{"compound": "Q³ α-cristobalite SiO2(101) surface (4.9 SiOH nm⁻²)", "system": "band of the torsion of OH bonded to Si (one mode per cell) at the reacting site after the step O-SiMe3* + Sn(NMe2)4 → O-Sn(NMe2)3* + SiMe3(NMe2) (earlier: SiMe3(NMe2) binds at O-H and loses NMe2 as HNMe2), computational cell 1.6 nm² in area", "method": "r2SCAN+rVV10", "remark": "not checked against measurements; the product may have lower forms", "infrared intensity (per cell, field normal to the surface) [km/mol]": 42}
{"compound": "β-Si3N4(0001) surface terminated with 6.0 NH2 and 6.0 NH per nm²", "system": "band of the Mo-N stretch of N bonded to Mo and Si (mixed with the Si-N stretch of N bonded to Mo and Si; twist of NH2 bonded to two Si; one mode per cell) at the reacting site after the step N-H* + MoF6 → N-MoF5* + HF, computational cell 1.5 nm² in area", "method": "r2SCAN+rVV10", "remark": "not checked against measurements; other bonds also changed, which the equation doesn't show; the product may have lower forms", "infrared intensity (per cell, field normal to the surface) [km/mol]": 200}
{"compound": "bare Ru(0001)", "system": "band of the in-plane vibration of H bonded to three Ru (2 modes per cell) at the reacting site after the step Et* → CH2=CH2* + H* (earlier: Et is adsorbed alone), 1.0 nm² cell", "method": "DFT (PBEsol)", "remark": "not checked against measurements; the product may have lower forms", "infrared intensity (per cell, field normal to the surface) [km/mol]": 0.1}
{"compound": "amorphous InGaZnO4 surface carrying 6.9 × 10¹⁴ OH/cm²", "system": "band of the bend of OH bonded to Ga and In (mixed with the bend of OH bonded to two Zn; the 3rd highest in wavenumber of 4 such; one mode per cell) at the reacting site before the step O-H* + WF6 → O-WF5* + HF, computational cell 1.2 nm² in area", "method": "r2SCAN+rVV10", "remark": "not checked against measurements; one small patch, and a learned potential made the glass", "infrared intensity (per cell, field normal to the surface) [km/mol]": 2.0}
{"compound": "clean Si(001)-(2×1) surface", "system": "band of the rock of SiH2 bonded to Cl and Ge (one mode per cell) at the reacting site after the step SiH3Cl(g) → SiH2Cl* + H* (at the two atoms of one dimer (bare Si and bare Ge)), computational cell 2.4 nm² in area", "method": "rev-vdW-DF2", "remark": "not checked against measurements; the product may have lower forms", "infrared intensity (per cell, field normal to the surface) [km/mol]": 1.6}
{"compound": "AlN(10-10), with one NH2 on each top Al and one H on each top N", "system": "band of the symmetric N-H stretch of weakly hydrogen-bonded NH2 bonded to Al (6 modes per cell) at the reacting site before the step N-H* + MoO2Cl2 → N-MoO2Cl* + HCl, 0.9 nm² cell", "method": "r2SCAN+rVV10", "remark": "not checked against measurements", "infrared intensity (per cell, field normal to the surface) [km/mol]": 1.6}
{"compound": "amorphous HfO2 surface carrying 6.7 × 10¹⁴ OH/cm²", "system": "band of the bend of OH bonded to two Hf (mixed with the antisymmetric Hf-O stretch of OH bonded to two Hf; the 3rd highest in wavenumber of 4 such; one mode per cell) at the reacting site after the step O-H* + HfCl4 → O-HfCl3* + HCl, computational cell 1.2 nm² in area", "method": "DFT (PBEsol)", "remark": "not checked against measurements; one small patch, and a learned potential made the glass; the product may have lower forms; rough, from few k-points", "infrared intensity (per cell, summed over both in-plane directions) [km/mol]": 43}
{"compound": "bare Ir(111)", "system": "band of the bend of CH bonded to two C and Ru (mixed with the rock of CH2 bonded to two C; the 4th highest in wavenumber of 5 such; 8 modes per cell) at the reacting site after the step Ru(EtCp)2 → C14H17Ru* + H* (Ru(EtCp)2 dissociates at a C-H bond of an ethyl's CH3), 1.0 nm² cell", "method": "r2SCAN+rVV10", "remark": "not checked against measurements; the product may have lower forms", "infrared intensity (per cell, field normal to the surface) [km/mol]": 8.0}
{"compound": "pristine Mo(110) slab", "system": "band of the wag of CH2 bonded to C and Ru (the lower in wavenumber of 2 such; one mode per cell) at the reacting site after the step Ru(dmbd)(CO)3 → Ru(dmbd)(CO)2* + CO* (dmbd = 2,3-dimethylbutadiene), computational cell 1.1 nm² in area", "method": "rev-vdW-DF2", "remark": "not checked against measurements; the product may have lower forms", "infrared intensity (per cell, field normal to the surface) [km/mol]": 0.0}